At the harmonic transition-state theory on rev-vdW-DF2 level, the reaction Mo(NH3)(CO)* → Mo(NH2)(CO)* + H* on Mo/N-terminated β-Mo2N(001) (remark: this method missed its lab check on barriers) shows a log₁₀ of the forward rate constant k_f (s⁻¹) at 200 °C of 4.1, a log₁₀ of the forward rate constant k_f (s⁻¹) at 300 °C of 5.4, a log₁₀ of the forward rate constant k_f (s⁻¹) at 400 °C of 6.4 and a log10 of the site-normalized backward rate constant in s⁻¹ at unit coverages, 300 °C of -2.3.

At the HSE06 ΔSCF on r2SCAN+rVV10 geometries level, a Hf atom (in C12H15Hf; bonded to H and 10 C, and to O of the surface) of the adsorbed product of the step O-Hf(MeCp)2(OMe)* → O-HfH(MeCp)2* + H2C=O (earlier: Hf(MeCp)2Me(OMe) binds at O-H and loses Me as CH4) on α-cristobalite SiO2(101) surface with 4.9 single silanol groups per nm² (surface coverage 0.61 nm⁻²) (remark: its lab check passed, but had no case like this; its calibration, in a metal, may not carry over; the product may have lower forms; less sure for a transition metal in a compound) shows a Hf 4f7/2 binding energy (referenced to the vacuum level of the adsorbate-free surface, calibrated to one measured line) of 21.38 eV.

According to r2SCAN+rVV10, pyridine adsorbed on fluorinated β-Ga2O3(010), with 2.9 terminal F and 8.7 bridging F per nm² (coverage 0.73 per nm², intact) (remark: the surface is metastable, as it has a lower form) has a deformation energy of the surface of 0.70 eV, an adsorbate deformation energy of 0.04 eV, an interaction energy (E_int) of the distorted fragments, adsorbate and surface of -2.90 eV and a non-local dispersion part of the adsorption energy of -0.31 eV.

According to transition-state theory on ωB97M-V//r2SCAN+rVV10, the ligand transfer F* + SiHCl(CH3)2 → Cl* + SiHF(CH3)2, which hands Cl to a top Y atom (originally bonded to 8 F) on YF3 (010) surface (surface unit cell of 1.66 nm²) (remark: r2SCAN+rVV10 missed its lab check on barriers) has a base-10 logarithm of the forward rate per unoccupied site in s⁻¹, from the gas at 1 Torr, 150 °C of -2.3, a base-10 logarithm of the forward rate per unoccupied site in s⁻¹, from the gas at 1 Torr, 250 °C of -1.8, a base-10 logarithm of the forward rate per unoccupied site in s⁻¹, from the gas at 1 Torr, 350 °C of -1.5, a lg(k/s⁻¹) at 150 °C, reactant already adsorbed of 2.9, a lg(k/s⁻¹) at 250 °C, reactant already adsorbed of 4.6 and a lg(k/s⁻¹) at 350 °C, reactant already adsorbed of 5.8.

According to HSE06 on r2SCAN+rVV10 geometries, a 4-layer stack of WSe2 in AbA CaC BcB CbC stacking (sites lettered from the bottom, anions in capitals) (remark: not checked against measurements) has a layer 1 contribution to the CBM (layers counted from the bottom) of 6 %, a layer 2 contribution to the CBM (layers counted from the bottom) of 23 %, a layer 3 contribution to the CBM (layers counted from the bottom) of 45 % and a layer 4 contribution to the CBM (layers counted from the bottom) of 26 %.

At the LAK on r2SCAN geometries level, an O atom (bonded to 3 In; 2.87 Å from the defect) at interstitial H (charge -1; as a hydroxyl; nearest metals In at 2.5 Å, Zn at 2.5 Å, In at 2.8 Å, Ga at 2.9 Å and In at 3.0 Å) in reduced-density amorphous InGaZnO4 (ρ = 4.75 g cm⁻³) (remark: such values missed their lab check; a learned potential made the glass; metals trap two of the electrons, and in HSE06 such forms are almost never as stable as charge +1) shows a C_Q(¹⁷O) of 4.92 MHz.

According to r2SCAN+rVV10, single Cu atom on suspended single-layer 1T-PtSe2 with one V_Se in the top face (remark: not checked against measurements; the highest hop lies on one face, not in the crossing) has a through-layer migration barrier for an atom landing on the upper face, relative to its landing site of 1.71 eV and a permeation barrier through the sheet from the lower side, relative to the adsorption site where the atom lands of 0.93 eV.

According to GGA-PBEsol, tetragonal LaCu4P3 in P4/nmm (geometry optimized at the r²SCAN level) has a specific Sharvin conductance, (001) plane of 0.194 ×10¹⁵ S/m², a specific Sharvin conductance, (100) plane of 0.234 ×10¹⁵ S/m², a specific Sharvin conductance, (110) plane of 0.255 ×10¹⁵ S/m², a specific Sharvin conductance, (101) plane of 0.246 ×10¹⁵ S/m² and a specific Sharvin conductance, (111) plane of 0.261 ×10¹⁵ S/m².

According to PBEsol ΔSCF on r2SCAN+rVV10 geometries, a surface Ru atom (bonded to 6 Al and 4 Ru, and to 2 C and Co of the adsorbate; 0.3 Å above the adsorbate-free surface's top heavy atom) beside reacted CoCp2 (split into C10H8Co (on Ru) and 2 × H (on Ru)) on RuAl(110) (clean surface) (surface coverage 1.00 nm⁻²) (remark: its lab check passed, but had no case like this; other products may be lower) has a XPS chemical shift of Ru 3d5/2 from the substrate component of 0.47 eV.

According to harmonic transition-state theory on RPBE//rev-vdW-DF2, the reaction PtCl2(CO)2* + SiI3* → PtCl(CO)2* + SiClI3* on Si-terminated PtSi(011) (axes b < a < c) (remark: a pose with a barely broken bond is lower; the path may rise further; only an estimate, as no saddle converged) has a log₁₀(k_1/s⁻¹), forward step, per site with θ = 1 for each adsorbed reactant, T = 200 °C of 13.0, a log₁₀(k_1/s⁻¹), forward step, per site with θ = 1 for each adsorbed reactant, T = 300 °C of 13.1 and a log₁₀(k_1/s⁻¹), forward step, per site with θ = 1 for each adsorbed reactant, T = 400 °C of 13.1.

At the RPBE ΔSCF on r2SCAN+rVV10 geometries level, a C atom (bonded to 2 H, N and C; one of 4 alike) of gaseous tetrakis(ethylmethylamido)tin (Sn(NEtMe)4) (isolated gas-phase molecule) shows a C 1s ionization potential (IP, relative to vacuum, aligned to one experimental line) of 290.71 eV and a C 1s CLS relative to C coordinated to 4 H in an isolated CH4 molecule of -0.13 eV.

According to B2GP-PLYP-D3(BJ)//ωB97X-D3(BJ), the gas-phase dissociation GeCl2(NEt2) → GeCl(NEt2) + Cl (remark: not checked against measurements) has a bond dissociation energy D_0 of 1.95 eV.

At the r2SCAN+rVV10 level, P42/nmc-phase Hf0.5Zr0.5O2 whose cation sites are 12.5% Fe and whose O sites are 3.12% vacant, the vacancies compensating the dopant (zero stress, one Hf14Zr14Fe4O62 special quasirandom structure (SQS)) (remark: the tetragonal cell is distorted, and is tetragonal only on average) shows an average effective coordination number of Fe of 4.3, a mean bond distance of Fe to its bonded neighbours of 1.939 angstrom, an average effective coordination number of Hf of 6.6, a mean bond distance of Hf to its bonded neighbours of 2.126 angstrom, an average effective coordination number of Zr of 6.8 and a mean bond distance of Zr to its bonded neighbours of 2.153 angstrom.

According to CCSD(T)//ωB97X-D3(BJ), the reaction PHCl(g) + e⁻ → PCl(g) + H⁻(g) (remark: not checked against measurements) has a thermochemical threshold at 0 K of 2.30 eV.

According to HSE06 on r2SCAN geometries, an O atom (bonded to 1 Ga and 2 Zn; 3.50 Å from the defect) at interstitial H (charge -1; as H on metal; nearest metals Ga at 1.6 Å, Zn at 1.8 Å, Ga at 2.9 Å, Ga at 3.2 Å and Zn at 3.2 Å) in amorphous GaZnO_x (Ga/Zn = 2/1) (remark: such values missed their lab check; a learned potential made the glass; usually not the lowest form at this charge; includes a lasting rearrangement of the glass) has a C_Q(¹⁷O) of 3.71 MHz.

At the scalar-relativistic r2SCAN level, an isolated pair of neutral C and Br atoms (lowest electronic state found, relative to the separate atoms) (remark: not checked against measurements) shows a V(r = 0.9 Å) of 63.24 eV, a V(r = 1 Å) of 37.02 eV, a V(r = 1.1 Å) of 20.45 eV, a V(r = 1.2 Å) of 10.19 eV, a V(r = 1.3 Å) of 3.957 eV and a V(r = 1.4 Å) of 0.255 eV.

At the r2SCAN-D4//ωB97X-D3(BJ) level, gaseous MoCp(NH2) (name: amido(cyclopentadienyl)molybdenum) shows a quintet-state electronic energy with respect to the triplet state of 0.18 eV.

According to transition-state theory on r2SCAN+rVV10, the reaction O-H* + Ru(tmm)(CO)3 → O-Ru(CO)3(tmm·H)* (Ru(tmm)(CO)3 = tricarbonyl(trimethylenemethane)ruthenium) at a full inhibitor layer of bis(dimethylamino)dimethylsilane (bound by SiMe2(NMe2)2 + H* → SiC4H12N* + C2H7N; 3.1 per nm²) on amorphous Ta2O5 with 4.7 OH per nm² (1.27 nm² cell, gas at 10 Pa) (remark: not checked against measurements; an upper limit; from a constrained structure, not a true saddle; one patch of a glass that a learned potential made; the final products' energy is unknown; the slab has a lower form; the true top may be higher; with estimated vibrations) has a log10 of the net rate per site in s⁻¹ at 150 °C, ignoring competing reactions of -25.9, a log10 of the net rate per site in s⁻¹ at 250 °C, ignoring competing reactions of -21.1 and a log10 of the net rate per site in s⁻¹ at 350 °C, ignoring competing reactions of -17.8.

According to PBE0-D3(BJ)//ωB97X-D3(BJ), the gas-phase ion-pair formation e⁻ + SiH3SiH → SiH⁺ + SiH3⁻ + e⁻ (remark: not checked against measurements) has a thermochemical threshold at 0 K of 9.35 eV.

According to LAK on r2SCAN geometries, a Zn atom (bonded to 4 O; 2.68 Å from the defect) at an O vacancy (charge +2; the missing O was bonded to 4 Zn; nearest metals Zn at 2.4 Å, Zn at 2.5 Å, Zn at 2.5 Å, Zn at 2.7 Å and Zn at 3.6 Å) in amorphous GaZnO_x (Ga/Zn = 1/5) (remark: such values missed their lab check; a learned potential made the glass) has a ⁶⁷Zn quadrupolar coupling constant C_Q of 37.3 MHz.

According to r2SCAN+rVV10//rev-vdW-DF2, atomic H adsorbed on Ru(0001) precovered with 1.9 chd per nm² (1.59 nm² cell, chd: 1,3-cyclohexadiene) (remark: the same calculation in rev-vdW-DF2 missed its lab check on clean surfaces) has a formation energy with H2(g) as the reference state of -0.70 eV.

According to ωB97M-V/C-PCM//B3LYP-D4, HF2⁻-induced Si–O scission of SiF3-OSi(NH2)3 (SiON cluster model) in water (with 3 extra explicit water molecules and 1 M etchant, via an associative route) (remark: this method missed its lab check) has a ΔG(separated reactants → reactant complex) at 25 °C of 30.2 kJ mol⁻¹, a relative Gibbs energy of intermediate 1 (adduct, 25 °C, separated reactants = 0) of -23.6 kJ mol⁻¹, a G_rel(TS2) at 25 °C (Si–F bond making, isolated reactants = 0) of 6.8 kJ mol⁻¹, a ΔG(IM2) relative to isolated reactants (adduct, T = 25 °C) of -31.4 kJ mol⁻¹, a G(TS3, 3 H transfers) − ΣG(isolated reactants) at 25 °C of -0.7 kJ mol⁻¹ and a G(INT3, adduct) − G(separated reactants) at 25 °C of -35.9 kJ mol⁻¹.

According to optB88-vdW//rev-vdW-DF2, Co(CH2CHCH2)(CO)* dissociation to Co(CO)* + CH2CHCH2* on Si-precovered CoSi(100) (Co/Si termination, 12.8 Si adatoms nm⁻²) (1.17 nm² surface supercell) (remark: the same calculation in rev-vdW-DF2 missed its lab check on clean surfaces' barriers; the surface itself rearranges; the layer rearranges into a higher form than its reference, and a lower one may exist) has an energy barrier for the surface reaction from the adsorbed initial state of 1.02 eV, a reverse barrier referenced to the products adsorbed separately of 1.80 eV and a ΔE_TS relative to the clean surface (gas-phase reference for both) of 0.40 eV.

According to detailed balance with unit sticking on rev-vdW-DF2, CoAl(110) slab with Al/Co termination carrying adsorbed Al(N(CH3)2)3 (remark: this method missed its lab check on binding energies) has a log10 of the desorption rate constant in s⁻¹ at 200 °C of -7.6, a log10 of the desorption rate constant in s⁻¹ at 300 °C of -3.0 and a log10 of the desorption rate constant in s⁻¹ at 400 °C of 0.2.

At the PBEsol on rescaled r2SCAN geometries level, a nitrogen interstitial defect in cubic RhAl (rhodium aluminide) in Pm-3m (1 bar N2 atmosphere, in the absence of compound formation) (remark: not checked against measurements) shows a log10 of the equilibrium concentration of dissolved N in atoms per host atom at 100 °C of -40.1, a log10 of the equilibrium concentration of dissolved N in atoms per host atom at 400 °C of -24.0 and a log10 of the equilibrium concentration of dissolved N in atoms per host atom at 800 °C of -16.5.

According to PBEsol on r2SCAN geometries, an added Bi atom in a-Pd78Cu6Si16 (starting positions at the largest voids, after relaxation, mean over sites) (remark: the same calculation in r2SCAN missed its lab check; a learned potential made the glass; single hops understate the barrier to diffusion) has an E_m of the easiest single hop of 1.16 eV.

At the r2SCAN+rVV10 level, a slab model of the orthorhombic Pca21 ZrO2 (101) surface (free-standing, 4 cation layers) (polarization along c, 1 F⁻ adsorbed on the positive surface and 1 O replaced by F on the negative surface per 37 Å² cell) (remark: not checked against measurements) shows a percentage change from bulk in the separation of cation layers 1 and 2 (labelled from the positively polarised face) of -12.0 %, a percentage change from bulk in the separation of cation layers 2 and 3 (labelled from the positively polarised face) of 9.6 % and a percentage change from bulk in the separation of cation layers 3 and 4 (labelled from the positively polarised face) of -12.4 %.

At the RPBE//r2SCAN+rVV10 level, the reaction Ti* + CH3OH(g) → Ti(OCH3)* + H* (on O) at a top Ti atom (originally bonded to 5 O) on bare rutile TiO2(110) (1.15 nm² cell) (remark: not checked against measurements; sensitive to the slab's thickness) shows a reaction energy of ligand uptake of -0.57 eV.

According to r2SCAN with a full core hole, an O atom (neighbours Zn at 1.95 Å (which has 5 O), Zn at 1.96 Å (4 O), Zn at 2.07 Å (4 O), In at 2.20 Å (4 O); 3.38 Å from the defect) at an O vacancy (charge 0; the missing O was bonded to 2 In and 2 Zn; nearest metals Zn at 1.7 Å, In at 1.7 Å, In at 2.3 Å, Zn at 3.0 Å and Ga at 3.5 Å) in amorphous In-Ga-Zn-O (In:Ga:Zn = 1:1:2) (smeared by 1 eV, energy axis anchored to the peak position measured for ZnO) (remark: not checked against measurements; a learned potential made the glass; the structure isn't a minimum in HSE06) has a maximum cross-section σ_max of the 1st of 3 O K-edge absorption peaks of 1.32 Mb, an O K-edge XAS peak cross-section (peak 2 of 3) of 0.59 Mb and an absolute height of the 3rd of 3 oxygen K-edge absorption peaks of 0.52 Mb.

According to a collision-limit estimate on PBE0-D3(BJ) with Lindemann falloff, the gas-phase reaction Zr(CH3)2Cp2 → Zr(CH3)2Cp + Cp (remark: not checked against measurements) has a log10 of an upper bound on the rate constant in s⁻¹ at 300 °C, in 100 Pa of N2 of -15.8.

According to PBEsol on rescaled r2SCAN geometries, a free-standing wire, 1.5 nm across and running along [110], of cubic PtAl in P213 (84 atoms per unit cell, composition Al42Pt42, T = 300 K, transport along the wire axis) (remark: not checked against measurements; functionals differ widely on its moments; the k-mesh may miscount a channel) has a Sharvin conductance of 4.29 G₀, a Sharvin conductance per unit area of 0.189 ×10¹⁵ S/m², a ballistic conductance per area normalized to the bulk value of 0.933 and a conductivity relative to bulk at the same constant relaxation time of 0.377.

According to PBEsol + dilute-defect thermodynamics, Al vacancy in Al2La in Fd-3m (remark: the same calculation in r2SCAN missed its lab check on diffusion in compounds) has an Arrhenius formation energy at 300 °C at exact stoichiometry of 1.48 eV, an E_f^eff (300 °C, 0.2 at.% excess Al) of 1.97 eV and an E_f^eff (300 °C, 0.2 at.% excess La) of 0.83 eV.